{"formula": "β-Si3N4", "sg": "P63/m", "case": "Hg on Si's site, charge -3, spin 1/2, about Cs symmetry, nucleus: Si with 4 N at 1.65 to 1.77 Å, 2.9 Å from the atom with the most spin, mean of 2 alike", "xc": "r2SCAN on HSE06 geometries", "remark": "this charge is never the stable one; the isotropic part lacks core polarization", "²⁹Si Fermi contact term [MHz]": 5.54, "²⁹Si dipolar hyperfine coupling T (A∥ = a_iso + 2T) [MHz]": -0.55}
{"formula": "4H-silicon carbide", "sg": "P6_3mc", "case": "(Sc(Si) + C(i)) complex, 4H polytype, charge 0, spin 1/2, on the quasi-cubic site of Si, about Cs symmetry, nucleus: Si with 4 C at 1.75 to 1.86 Å, 2.82 Å from the atom with the most spin", "xc": "r2SCAN on HSE06 geometries", "remark": "the isotropic part lacks core polarization", "²⁹Si Fermi contact term [MHz]": -87.4, "²⁹Si dipolar hyperfine coupling T (A∥ = a_iso + 2T) [MHz]": -12.6}
{"formula": "alpha-quartz silicon dioxide", "case": "(B(Si) + S(O)) complex, charge 0, spin 1/2, about C1 symmetry, nucleus: Si with 3 O at 1.61 Å and 1 S at 2.09 Å, 2.09 Å from the atom with the most spin", "xc": "DD-PBE0 on HSE06 geometries", "remark": "the isotropic part lacks core polarization", "²⁹Si Fermi contact term [MHz]": 28.7, "²⁹Si dipolar hyperfine coupling T (A∥ = a_iso + 2T) [MHz]": -0.50}
{"formula": "Si (silicon)", "case": "(Zn(Si) + Co(i)) complex, charge -1, spin 1, about C3v symmetry, nucleus: Si with 4 Si at 2.36 to 2.39 Å and 1 Co at 2.78 Å, 2.78 Å from the atom with the most spin, mean of 3 alike", "xc": "PBEsol on HSE06 geometries", "remark": "the isotropic part lacks core polarization", "²⁹Si Fermi contact term [MHz]": -10.7, "²⁹Si dipolar hyperfine coupling T (A∥ = a_iso + 2T) [MHz]": -0.94}
{"formula": "hexagonal lanthana", "case": "Si(La) center, charge 0, spin 1/2, about Cs symmetry, nucleus: Si with 4 O at 1.65 to 1.68 Å, part of the defect, 3.95 Å from the atom with the most spin", "xc": "PBEsol on HSE06 geometries", "remark": "this charge is never the stable one; probably depends on the cell's size; the isotropic part lacks core polarization", "²⁹Si Fermi contact term [MHz]": -16.3, "²⁹Si dipolar hyperfine coupling T (A∥ = a_iso + 2T) [MHz]": -0.24}
{"formula": "sinoite (disilicon dinitride oxide)", "case": "(F(O) + N(O)) complex, charge +1, spin 1/2, about Cs symmetry, nucleus: Si with 1 O at 1.62 Å and 3 N at 1.71 to 1.74 Å, 4.18 Å from the atom with the most spin, mean of 2 alike", "xc": "DD-PBE0 on HSE06 geometries", "remark": "the isotropic part lacks core polarization", "²⁹Si Fermi contact term [MHz]": -3.27, "²⁹Si dipolar hyperfine coupling T (A∥ = a_iso + 2T) [MHz]": -0.52}
{"formula": "ZrSiO4 (zirconium orthosilicate)", "sg": "I4_1/amd", "case": "(La(Zr) + V(O)) complex, charge +2, spin 1/2, about C1 symmetry, nucleus: Si with 4 O at 1.60 to 1.65 Å, 1.65 Å from the atom with the most spin", "xc": "PBEsol on HSE06 geometries", "remark": "the defect's images may have set the spin's place; the isotropic part lacks core polarization", "²⁹Si Fermi contact term [MHz]": 19.6, "²⁹Si dipolar hyperfine coupling T (A∥ = a_iso + 2T) [MHz]": -0.66}
{"formula": "wurtzite GaN", "sg": "P63mc", "case": "Li on Ga's site next to Si on Ga's site, charge 0, spin 1/2, about Cs symmetry, nucleus: Si with 4 N at 1.73 to 1.79 Å, part of the defect, 5.13 Å from the atom with the most spin", "xc": "DD-PBE0 on HSE06 geometries", "remark": "the isotropic part lacks core polarization", "²⁹Si Fermi contact term [MHz]": -0.21, "²⁹Si dipolar hyperfine coupling T (A∥ = a_iso + 2T) [MHz]": -0.15}
{"formula": "HfSiO4 (hafnium orthosilicate)", "sg": "I4_1/amd", "case": "(F(O) + H(i)) complex, charge -1, spin 1/2, about C1 symmetry, nucleus: Si with 4 O at 1.62 to 1.63 Å, 2.98 Å from the atom with the most spin", "xc": "DD-PBE0 on HSE06 geometries", "remark": "this charge is never the stable one; the isotropic part lacks core polarization", "²⁹Si Fermi contact term [MHz]": -8.26, "²⁹Si dipolar hyperfine coupling T (A∥ = a_iso + 2T) [MHz]": -0.37}